Computed values

[HSE06] Al8N2P4SbAs in Amm2, -2.25% uniaxial strain along [001], other dimensions held: computed band gap = 0.00 eV
[LAK] Mg5Zr3 in I4/mmm, -3% biaxial strain in the (001) plane: computed band gap = 0.00 eV